Simulation summary

[r2SCAN+rVV10] a-Si₃N₄ with 4.3 NH₂/nm² and 4.3 NH/nm², reaction Mo(CO)6 → MoC6O6(NH2)* (in which the surface's Si-N bond parts, with what it took from the surface in brackets) at a full inhibitor layer of methanesulfonic acid (bound by MeSO3H + NH2* → CH3SO3* + NH3; 3.4 per nm²), less one molecule per cell,, 1.16 nm² cell (remark: not checked against measurements; its edge-sharing tetrahedra may be unusually reactive; one patch of a glass that a learned potential made; the slab has a lower form): transition-state energy (relative to the separated reactants) = 1.36 eV, activation barrier (from the adsorbed state) = 2.06 eV, shift of the transition-state energy by the inhibitor (inhibited less uninhibited surface, each at its best site) = 0.37 eV, reaction energy (from the separated reactants to the adsorbed products) = 0.21 eV
[HSE06-D3(BJ)//r2SCAN+rVV10] non-crystalline SiO₂ with 4.1 surface OH groups per square nanometer, reaction [CH3O3S]* + Ru(EtCp)2 → EtCp* + [CH3O3S]Ru(EtCp) (Ru(EtCp)2 = bis(ethylcyclopentadienyl)ruthenium) at a full inhibitor layer of methanesulfonic acid (bound by MeSO3H + OH* → CH3SO3* + H2O; 3.4 per nm²), less one molecule per cell,, 1.45 nm² cell (remark: not checked against measurements; from a constrained structure, not a true saddle; one patch of a glass that a learned potential made; the constraint may raise the top; the slab has a lower form): transition-state energy (relative to the separated reactants) = 3.13 eV, activation barrier (from the adsorbed state) = 4.08 eV